| crystal | case | method | remark | highest occupied level of the slab relative to the vacuum level before reaction [eV] | lowest unoccupied orbital energy of the initial slab on the absolute vacuum scale [eV] |
|---|---|---|---|---|---|
| amorphous SiO₂ with a surface F coverage of 4.1 nm⁻² | etch step (*O)2SiF2 + NF3(g) → (*O)SiF3 + *ONF2 (NF3 breaking the Si-O back bond), Si site with initial bond lengths Si-F 1.56, 1.58 Å and Si-O 1.60, 1.61 Å, breaking the 1.61 Å bond, 1.45 nm² cell | r²SCAN+rVV10 | one edge is a state of the slab's back; one patch of a glass that a learned potential made; one site of one small amorphous model; the surface is metastable, as it has a lower form | -8.84 | -2.35 |